According to r²SCAN+rVV10, Ga2Te3 (Fd-3, #203) has an energy of formation of -0.25 eV/atom. Measurements on Ga2Te3 (F-43m) find a formation enthalpy of -199 kJ/mol (298 K, calorimetry).
According to r²SCAN+rVV10, AgW13Te4Se22 (R3, #146) has an energy of formation of -0.44 eV/atom.
At the DFT (r2SCAN) level, LaPt2Si2 (P4/nmm) shows an energy of formation of -1.19 eV/atom.
At the DFT (r2SCAN) level, Al2Te2O9 (R-3c) shows an energy of formation of -1.86 eV/atom.
According to DFT (r2SCAN), perovskite GdRhO3 has an energy of formation of -2.38 eV/atom.
At the r²SCAN+U level, Fe2Cr3O12 (P-1, #2) shows an energy of formation of -1.61 eV/atom.
According to r²SCAN+U, BaCuO2 (P42/mmc) has an energy of formation of -1.88 eV/atom.
According to DFT (PBEsol), K2MgAu9 (Pmm2, #25) has an energy of formation of -0.24 eV/atom.
At the DFT (r2SCAN) level, La2Mn3O9 (P-3c1) shows an energy of formation of -2.63 eV/atom.
According to r²SCAN+rVV10, TbLu3Br6 (P2/m, #10) has an energy of formation of -1.65 eV/atom.
At the DFT (r2SCAN) level, NiP2 (Pnnm, #58) shows an energy of formation of -0.43 eV/atom. In the lab, NiP2 (C2/c) shows a formation enthalpy of -0.578 eV/atom (298 K).
At the DFT (r2SCAN) level, Li2Ti4N5 (P-3m1, #164) shows an energy of formation of -1.62 eV/atom.
At the DFT (r2SCAN) level, Li2Co5O10 (C2/m, #12) shows an energy of formation of -1.40 eV/atom.
At the DFT (r2SCAN) level, Ca4HfC9 (Im-3m, #229) shows an energy of formation of -0.29 eV/atom.
According to r²SCAN+rVV10, CsTaW3Se2S6 (P6_3/mmc, #194) has an energy of formation of -1.05 eV/atom.
At the r²SCAN+rVV10 level, Ge3Se4Br4 (P-42m, #111) shows an energy of formation of -0.42 eV/atom.